Calculated properties

## GeTe in R3m, (0001) cleavage, polar rhombohedral structure, cut between atomic planes 2.24 Å apart, with Ge outermost on one side and Te on the other
r2SCAN+rVV10 on r2SCAN geometries results
remark: not checked against measurements; may depend on the slab's thickness
rigid decohesion energy (sum over both surfaces, no relaxation): 0.843 J/m^2